Simulation summary

optB86b-vdW gives WN (No. 186) a density of states within about 0.2 eV of the Fermi level of 0.705 states/eV per atom and a mean Fermi velocity of 3.537 10⁵ m/s.

MS2 gives TiRu3Al6 (Amm2) a density of states within about 0.2 eV of the Fermi level of 0.369 states/eV per atom.

optB88-vdW predicts that tetragonal BaFe₂As₂ (+1.6% uniaxial strain along [001]) has a density of states within about 0.2 eV of the Fermi level of 0.648 states/eV per atom.

DFT (PBE) gives TiCo₂Pd (No. 99) a density of states within about 0.2 eV of the Fermi level of 1.119 states/eV per atom, a mean Fermi velocity of 2.128 10⁵ m/s, a spin polarisation near the Fermi level of -24.00 % and a largest spin moment on one atom of 1.892 μB.

DFT (PBEsol) gives Zr₇Nb₂ (No. 187) a density of states within about 0.2 eV of the Fermi level of 1.201 states/eV per atom.

RPBE gives ZnY₆Ag (No. 187) (on the lattice of MgY6Ag) a density of states within about 0.2 eV of the Fermi level of 1.341 states/eV per atom.

DFT (PBE) gives AuCu₃Sn₄ (No. 10) (+1.6% biaxial strain in the (001) plane) a density of states within about 0.2 eV of the Fermi level of 0.357 states/eV per atom and a mean in-plane stress, positive in tension of 1.481 GPa.

DFT (PBEsol) predicts that WMo (No. 166) (remark: doubtful: the k-mesh, or the interpolation on it, may be too coarse) has a density of states within about 0.2 eV of the Fermi level of 0.776 states/eV per atom and a mean Fermi velocity of 6.762 10⁵ m/s.